DFT results

At the r2SCAN+D4 level, an Au dopant on a Hg site in AlHg2AgTe4 in I-42m, no. 121 (site fraction 1/8) (remark: doubtful) shows a M_tot per cell of 0.250 Bohr magnetons and a maximum local spin moment of 0.037 Bohr magnetons.
At the DFT-HSE06 level, a Ge dopant on an O site in WBaO4 in C2/c, no. 15 (site fraction 1/16) (remark: doubtful: the cells may differ in a second way, such as a distortion that only some of them made, so their differences needn't come from the stated change) shows a calculated largest energy gap near the Fermi level of 2.006 eV and a calculated ε(lowest unoccupied) − ε(highest occupied) of 1.843 eV.
According to DFT (LDA), GaIn3Rh3 in R-3m, no. 166 (remark: doubtful: it includes the strain energy of another functional's geometry) has an E_form of -0.40 eV/atom.
According to DFT-PBEsol, SnHgSe in P3m1, no. 156 has a V/N of 26.4 Å³/atom.
According to DFT-r2SCAN, ZnCd5S3Se3 in R3, no. 146 has an a-axis lattice constant of 7.242 Å and a c-axis lattice parameter of 20.57 Å.
At the DFT-r2SCAN level, the (110) face of GaCoTi2 in P4/mmm, no. 123 (7.8 Å thick) shows an electronic DOS in a window of about ±0.2 eV centered on the Fermi energy of 0.896 states/eV per atom.
According to HSE06+D3(BJ), TaZr3Te8 in R-3m, no. 166 has an electronic DOS in a window of about ±0.4 eV centered on the Fermi energy of 0.335 states/eV per atom.
According to DFT-r2SCAN, Al2Ga6N7P in P3m1, no. 156 has an E_form of -0.72 eV/atom.
According to DFT-r2SCAN, the (001) surface of TaNb5Mo6 in Immm (20.3 Å film) has an avg. NN distance rNN of 2.760 Å, a z_max − z_min of the slab's atomic positions of 18.12 Å and a minimum interatomic distance of 2.723 Å.
At the DFT-r2SCAN level, a neutral Zn vacancy defect (site 2 of 2) in Zn4AgPd5 in P4/mmm, no. 123 (40-atom supercell, elemental reference states) shows an E_f of 1.82 eV.
According to HSE03, a neutral Mg vacancy defect in Al2HfMg in P4/mmm, no. 123 (calculated in a cell of 32 atoms) has an electronic DOS in a window of about ±0.4 eV centered on the Fermi energy of 0.281 states/eV per atom.
According to DFT-HSE06, an In dopant on a Ge site in Sc4GeTe3 in Cmmm, no. 65 (site fraction 1/4) has a substitutional energy of 1.64 eV.